MoCl4* → MoCl3* + Cl* on H-precovered, Si-terminated Mo3Si(110) (14.8 H/nm²), lateral cell area: 1.35 nm²; harmonic transition-state theory on optB88-vdW//rev-vdW-DF2 (remark: the same calculation in rev-vdW-DF2 missed its lab check on clean surfaces' barriers; an adsorbed state may be short-lived; the saddle has no imaginary mode on a rigid slab; the layer rearranges into a higher form than its reference, and a lower one may exist; may be too fast, as any rise to the separated fragments isn't counted); log10 k_fwd (s⁻¹) at 200 °C: 6.6; log10 k_fwd (s⁻¹) at 300 °C: 7.6; log10 k_fwd (s⁻¹) at 400 °C: 8.4
bare Co(0001), surface Co atom (bonded to H and 9 Co, and to N of the adsorbate; 0.2 Å above the adsorbate-free surface's top heavy atom) beside the adsorbed product of the step NH3 → NH2* + H* (NH3 dissociates at a bond to H), coverage 1.19 per nm²; PBEsol ΔSCF on r²SCAN+rVV10 geometries (remark: its calibration, in a metal, may not carry over; the product may have lower forms; about the mean of a spin-split line); BE(Co 2p3/2) relative to the Fermi edge with single-line experimental calibration: 778.26 eV
Bi3SbTe6 (space group R-3m), Si_i defect, ordered alloy; hybrid DFT (HSE06) (remark: a lower state may be missing; a further charge may be stable; this method missed its lab check); upper limit of the stable charge-state range: 4 e; q_min (lowest stable charge state): 0.00 e
substitutionally doped 2H-MoTe2 (P63/mmc, S on Te, site fraction 6.25%, N_S = 1.6×10²¹ cm⁻³), bulk layered material, ordered neutral dopants, lattice constants fixed at pristine r2SCAN+rVV10 values, SOC neglected; r²SCAN on r²SCAN+rVV10 geometries (remark: not checked against measurements); K electron valley energy relative to the conduction band bottom in the undoped host: 0.139 eV; energy of the K valence-band valley below the valence-band maximum in the undoped host: 0.071 eV; shift on doping of the K hole-valley depth below the valence band maximum: 0.099 eV
the gas-phase ligand exchange Hf(N(CH3)2)3Cp + Al(CH3)3 → Hf(N(CH3)2)2(CH3)Cp + Al(N(CH3)2)(CH3)2; PBE0-D3(BJ)//ωB97X-D3(BJ) (remark: not checked against measurements; the saddle lies below the separated products; part of the path wasn't followed, so the barrier may be higher); singlet TS enthalpy at 298 K with respect to the isolated reactants: -17.5 kJ mol⁻¹
an O vacancy with added H near the interface of amorphous Al2O3 on amorphous SiO2, 2.6 Å into the amorphous Al2O3 from interface 1; DFT (r2SCAN) (remark: one site in one model; the passivant doesn't stay bonded at the defect; includes a wider rearrangement of the stack; its depth differs with its charge; the same calculation in HSE06 missed its lab check); (+3/+1) charge transition level above the a-Al2O3 VBM: 1.74 eV
reaction Ni(dmap)* + H* → Ni* + Hdmap* on Ni/Si-terminated NiSi(010) (axes b < a < c), Hdmap: 1-dimethylamino-2-propanol, dmap: 1-dimethylamino-2-propoxide; r²SCAN+rVV10//rev-vdW-DF2 (remark: the same calculation in rev-vdW-DF2 missed its lab check; only an estimate, as no saddle converged); activation energy relative to the separately adsorbed reactants: 2.01 eV
SiO2 on Si0.75Ge0.25(110) strained to Si, O atom (bonded to 1 B at 1.36 Å and 1 Si at 1.63 Å with an angle of 141°; bonded to the added B; 1.7 Å into the amorphous SiO2 from the interface) at a Si dangling bond (backed by two O and one Si) with B in place of the Si (charge 0; 1.1 Å into the amorphous SiO2 from the interface) in a stack; r²SCAN ΔSCF on HSE06 geometries (remark: atoms' shifts narrowly missed their lab check; one small model of the interface); defect-induced shift in the O 1s binding energy of the same atom: 0.33 eV